First-principles data

At the r²SCAN+rVV10 with HSE06 band edges level, a fcc Pt (110) contact to trigonal La₂O₃ (011̄1) (remark: this method failed a lab check: a barrier's change between two metals on one substrate) shows a Schottky barrier to the conduction band of 2.82 eV and a Schottky barrier to the valence band of 2.45 eV. At the r²SCAN+rVV10 with HSE06 band edges level, the cubic SrTe (100)/cubic Mg₂Sn (110) heterointerface shows a VBO (SrTe relative to Mg₂Sn) of -2.00 eV and a CBO (SrTe relative to Mg₂Sn) of 0.160 eV. At the r²SCAN+rVV10 level, fcc Au (111)/orthorhombic TlAgTe (001) (remark: this method failed a lab check: work of separation) shows an interface separation energy of 1.14 J/m2. According to r²SCAN+rVV10 with HSE06 band edges, ML α-In₂Se₃ (octahedral In down)/Bi (0001) (remark: this method failed a lab check: a barrier's change between two contacts, against spectra) has a Schottky barrier to the conduction band of -0.421 eV and a Schottky barrier to the valence band of 1.96 eV. At the r²SCAN+rVV10 level, the interface between AgMg (110) and tetragonal zirconia-structured ZrO₂ (101) shows an interfacial distance of 1.97 Å. According to r²SCAN+rVV10, monoclinic VS₄ (111̄)/hexagonal BeO (101̄0) has an interface separation energy of 0.338 J/m2, a closest atomic contact across the interface of 2.54 Å and an interfacial dipole energy of -0.328 eV. According to r²SCAN+rVV10, ML α-In₂Se₃ (tetrahedral In down)/Cu (100) has a rigid work of separation of 0.775 J/m2, an interlayer distance of 2.35 Å, a work function Φ of the contact of 4.67 eV and a VL shift on addition of the two-dimensional layer of 0.921 eV. According to r²SCAN+rVV10, cubic CsBr (110)/cubic Si (111), fit 4 has a closest atomic contact across the interface of 2.44 Å. At the r²SCAN+rVV10 level, PbFCl-type CaHBr (001)/orthorhombic Sb₂Se₃ (100) shows an interface separation energy of 0.206 J/m2, a closest atomic contact across the interface of 3.46 Å and an interfacial dipole energy of 0.228 eV. According to r²SCAN+rVV10, Fm-3m NbC(100) on I4/mmm Y2BiO2(103) has an interface separation energy of 1.31 J/m2, a closest atomic contact across the interface of 2.14 Å and a contact potential difference (CPD) of -0.0576 eV. At the r²SCAN+rVV10 level, orthorhombic Pd₃S (111)/cubic CdS (100) (remark: this method failed a lab check: work of separation) shows an interface separation energy of 1.65 J/m2. According to r²SCAN+rVV10 with HSE06 band edges, the interface between CuZn (110) and Sc₂O₃ (110) has a Schottky barrier to the conduction band of 2.13 eV.